Simulation summary

[r2SCAN+rVV10] MoSTe in R3m: calculated Eg (direct) = 1.500 eV
[HSE06@PBE] Hf2ZrBa3O9 in P4/mmm, under biaxial strain of +1% in the (001) plane, other dimensions fixed: calculated Eg (direct) = 5.356 eV
[DFT-PBE] SnHfSe4 in I-4: calculated Eg (direct) = 1.128 eV
[GFN1-xTB (tight binding)] 2H-SiGe, -2.4% (0001) biaxial strain: calculated Eg (direct) = 1.419 eV